Formula & Space group & Case & Theory & Remark & Result & experiment \\
\hline
AcBO$_3$ & No. 62 & - & r2SCAN & - & mean surface energy of the equilibrium shape 0.88 J/m²; share of the equilibrium shape on its main form of face 30 %; flatness of the equilibrium shape 1.3; elongation of the equilibrium shape 1.01; sphericity of the equilibrium shape 0.92; formation energy of a 5 nm particle -3.269 eV per atom & - \\
Ti35N36 & P3m1 & - & r2SCAN & - & mean surface energy of the equilibrium shape 0.79 J/m²; share of the equilibrium shape on its main form of face 81 %; flatness of the equilibrium shape 7.86; elongation of the equilibrium shape 1; formation energy of a 5 nm particle -1.780 eV per atom & - \\
MnNi & I41/amd & - & r2SCAN & - & mean surface energy of the equilibrium shape 2.12 J/m²; share of the equilibrium shape on its main form of face 38 %; flatness of the equilibrium shape 1.04; elongation of the equilibrium shape 1; sphericity of the equilibrium shape 0.96; formation energy of a 5 nm particle -0.014 eV per atom & - \\
CsK$_3$Lu$_4$Hf$_4$O$_{16}$ & No. 12 & - & r2SCAN & - & mean surface energy of the equilibrium shape 0.34 J/m²; share of the equilibrium shape on its main form of face 66 %; flatness of the equilibrium shape 4.91; elongation of the equilibrium shape 1.18; formation energy of a 5 nm particle -3.215 eV per atom & - \\
In2Zr8N9 & R-3m & - & r2SCAN & - & mean surface energy of the equilibrium shape 0.57 J/m²; share of the equilibrium shape on its main form of face 77 %; flatness of the equilibrium shape 6.45; elongation of the equilibrium shape 1; sphericity of the equilibrium shape 0.53; formation energy of a 5 nm particle -1.550 eV per atom & - \\
BaB$_3$N$_4$H & No. 62 & - & r2SCAN & - & mean surface energy of the equilibrium shape 0.73 J/m²; share of the equilibrium shape on its main form of face 44 %; flatness of the equilibrium shape 1.07; formation energy of a 5 nm particle -1.070 eV per atom & - \\
YScSi & No. 139 & - & r2SCAN & - & mean surface energy of the equilibrium shape 1.19 J/m²; flatness of the equilibrium shape 1.2; elongation of the equilibrium shape 1; sphericity of the equilibrium shape 0.92; formation energy of a 5 nm particle -0.514 eV per atom & - \\
NbTeSe & No. 11 & - & rev-vdW-DF2 & - & mean surface energy of the equilibrium shape 0.48 J/m²; share of the equilibrium shape on its main form of face 37 %; flatness of the equilibrium shape 2.03; elongation of the equilibrium shape 1.09; sphericity of the equilibrium shape 0.86; formation energy of a 5 nm particle -0.547 eV per atom & - \\
ZrS$_2$ & No. 12 & face: (1 0 0) & r2SCAN+rVV10 & - & mean surface energy of the equilibrium shape 0.23 J/m²; share of the equilibrium shape on its main form of face 51 %; flatness of the equilibrium shape 2.59; elongation of the equilibrium shape 2.25; sphericity of the equilibrium shape 0.60; formation energy of a 5 nm particle -1.697 eV per atom & - \\
NaPuO$_3$ & No. 62 & - & r2SCAN & - & mean surface energy of the equilibrium shape 0.79 J/m²; flatness of the equilibrium shape 1; elongation of the equilibrium shape 1.03; sphericity of the equilibrium shape 0.92; formation energy of a 5 nm particle -2.646 eV per atom & - \\
Cs$_3$SeS$_4$ & No. 2 & - & r2SCAN+rVV10 & - & mean surface energy of the equilibrium shape 0.19 J/m²; share of the equilibrium shape on its main form of face 28 %; flatness of the equilibrium shape 1.2; elongation of the equilibrium shape 1.17; sphericity of the equilibrium shape 0.87; formation energy of a 5 nm particle -0.860 eV per atom & - \\
CsTa3SnSb2 & C2/m & - & r2SCAN+rVV10 & - & mean surface energy of the equilibrium shape 0.42 J/m²; share of the equilibrium shape on its main form of face 75 %; flatness of the equilibrium shape 5.91; elongation of the equilibrium shape 1.06; sphericity of the equilibrium shape 0.57; formation energy of a 5 nm particle -0.178 eV per atom & - \\
Li$_3$CuF$_6$ & No. 148 & - & r2SCAN+U & - & mean surface energy of the equilibrium shape 0.45 J/m²; share of the equilibrium shape on its main form of face 55 %; flatness of the equilibrium shape 1; elongation of the equilibrium shape 1.11; formation energy of a 5 nm particle -2.534 eV per atom & - \\
LaBO$_3$ & No. 167 & - & r2SCAN & - & mean surface energy of the equilibrium shape 0.72 J/m²; share of the equilibrium shape on its main form of face 81 %; flatness of the equilibrium shape 1.29; elongation of the equilibrium shape 1; sphericity of the equilibrium shape 0.85; formation energy of a 5 nm particle -3.187 eV per atom & - \\
Ta & No. 65 & - & r2SCAN & - & mean surface energy of the equilibrium shape 2.70 J/m²; share of the equilibrium shape on its main form of face 14 %; flatness of the equilibrium shape 1.02; elongation of the equilibrium shape 1.02; sphericity of the equilibrium shape 0.98; formation energy of a 5 nm particle 0.406 eV per atom & Ta (Im-3m): mean surface energy = 2.5 J/m² (solid-vapor, at the melting point) \\
TaTeSe & No. 8 & - & r2SCAN+D4 & - & mean surface energy of the equilibrium shape 0.33 J/m²; share of the equilibrium shape on its main form of face 54 %; flatness of the equilibrium shape 2.66; elongation of the equilibrium shape 1.25; sphericity of the equilibrium shape 0.75; formation energy of a 5 nm particle -0.608 eV per atom & - \\
ScTa$_{40}$Sb$_8$Se$_8$ & No. 5 & - & r2SCAN & - & mean surface energy of the equilibrium shape 0.56 J/m²; share of the equilibrium shape on its main form of face 76 %; flatness of the equilibrium shape 6.05; elongation of the equilibrium shape 1.01; sphericity of the equilibrium shape 0.55; formation energy of a 5 nm particle -0.136 eV per atom & - \\
Ta$_4$Se$_2$S$_5$ & No. 146 & - & r2SCAN+rVV10 & with most of the surface rearranged & mean surface energy of the equilibrium shape 0.99 J/m²; share of the equilibrium shape on its main form of face 30 %; flatness of the equilibrium shape 1.78; elongation of the equilibrium shape 1; sphericity of the equilibrium shape 0.90; formation energy of a 5 nm particle -1.023 eV per atom & - \\
Na$_6$CrO$_4$(O$_2$)$_2$ & No. 11 & - & r2SCAN & - & mean surface energy of the equilibrium shape 0.37 J/m²; share of the equilibrium shape on its main form of face 31 %; flatness of the equilibrium shape 1.32; elongation of the equilibrium shape 1.03; formation energy of a 5 nm particle -1.511 eV per atom & - \\
TiO$_2$(B) & No. 12 & - & r2SCAN+U & - & mean surface energy of the equilibrium shape 0.81 J/m²; share of the equilibrium shape on its main form of face 36 %; flatness of the equilibrium shape 1.12; elongation of the equilibrium shape 1.36; sphericity of the equilibrium shape 0.86; formation energy of a 5 nm particle -3.211 eV per atom & TiO2 (rutile, P42/mnm): mean surface energy = 2.2 J/m² (calorimetry) \\
α-PbO2-type GeO$_2$ & - & - & r2SCAN & - & mean surface energy of the equilibrium shape 1.41 J/m²; share of the equilibrium shape on its main form of face 31 %; flatness of the equilibrium shape 1.16; elongation of the equilibrium shape 1.02; sphericity of the equilibrium shape 0.95; formation energy of a 5 nm particle -1.680 eV per atom & - \\
Hf$_6$TaIn$_3$C$_6$Bi$_2$ & No. 164 & face: (0 1 7) & r2SCAN+rVV10 & - & mean surface energy of the equilibrium shape 0.54 J/m²; share of the equilibrium shape on its main form of face 72 %; flatness of the equilibrium shape 5.65; elongation of the equilibrium shape 1; sphericity of the equilibrium shape 0.56; formation energy of a 5 nm particle -0.632 eV per atom & - \\
Ti$_8$CdB$_{14}$Sb & No. 156 & - & r2SCAN & - & mean surface energy of the equilibrium shape 0.75 J/m²; share of the equilibrium shape on its main form of face 83 %; flatness of the equilibrium shape 10.26; elongation of the equilibrium shape 1; sphericity of the equilibrium shape 0.44 & - \\
LiCu & No. 129 & - & r2SCAN+rVV10 & with most of the surface rearranged & mean surface energy of the equilibrium shape 0.84 J/m²; share of the equilibrium shape on its main form of face 28 %; flatness of the equilibrium shape 1.14; elongation of the equilibrium shape 1; sphericity of the equilibrium shape 0.96; formation energy of a 5 nm particle 0.141 eV per atom & - \\
Ba4Ge3O10 & C2/c & face: (1 1 4) & r2SCAN & - & mean surface energy of the equilibrium shape 0.60 J/m²; share of the equilibrium shape on its main form of face 31 %; flatness of the equilibrium shape 1.34; elongation of the equilibrium shape 1.05; sphericity of the equilibrium shape 0.88; formation energy of a 5 nm particle -2.465 eV per atom & - \\
ZnIn$_2$SnSb$_4$ & No. 121 & - & r2SCAN+rVV10 & - & mean surface energy of the equilibrium shape 0.62 J/m²; share of the equilibrium shape on its main form of face 46 %; flatness of the equilibrium shape 1; elongation of the equilibrium shape 1.09; sphericity of the equilibrium shape 0.95; formation energy of a 5 nm particle 0.023 eV per atom & - \\
ε-Cu$_3$Sb & No. 59 & - & r2SCAN & with most of the surface rearranged & mean surface energy of the equilibrium shape 0.44 J/m²; share of the equilibrium shape on its main form of face 38 %; flatness of the equilibrium shape 1.32; elongation of the equilibrium shape 1.27; sphericity of the equilibrium shape 0.88; formation energy of a 5 nm particle 0.156 eV per atom & - \\
Tl$_2$OsO$_5$ & No. 176 & - & r2SCAN & - & mean surface energy of the equilibrium shape 0.20 J/m²; flatness of the equilibrium shape 1.8; elongation of the equilibrium shape 1; sphericity of the equilibrium shape 0.91; formation energy of a 5 nm particle -0.991 eV per atom & - \\
RuRh$_4$Pd$_2$Hg$_3$Ga$_6$ & No. 47 & - & r2SCAN & - & mean surface energy of the equilibrium shape 0.85 J/m²; share of the equilibrium shape on its main form of face 47 %; flatness of the equilibrium shape 2.05; elongation of the equilibrium shape 1.05; sphericity of the equilibrium shape 0.82; formation energy of a 5 nm particle -0.398 eV per atom & - \\
Ge & No. 138 & - & r2SCAN+rVV10 & - & mean surface energy of the equilibrium shape 1.16 J/m²; share of the equilibrium shape on its main form of face 25 %; flatness of the equilibrium shape 1.05; elongation of the equilibrium shape 1; sphericity of the equilibrium shape 0.98; formation energy of a 5 nm particle 0.253 eV per atom & Ge (Fd-3m): surface energy = 1.06 J/m² ({111} implied) \\
KMo2O4 & P-1 & - & r2SCAN & - & mean surface energy of the equilibrium shape 0.67 J/m²; share of the equilibrium shape on its main form of face 32 %; flatness of the equilibrium shape 1.5; sphericity of the equilibrium shape 0.83; formation energy of a 5 nm particle -1.961 eV per atom & - \\
CsSc5Hf2Te12 & P-3 & - & r2SCAN+rVV10 & - & mean surface energy of the equilibrium shape 0.35 J/m²; share of the equilibrium shape on its main form of face 54 %; flatness of the equilibrium shape 2.58; elongation of the equilibrium shape 1; sphericity of the equilibrium shape 0.79; formation energy of a 5 nm particle -1.189 eV per atom & - \\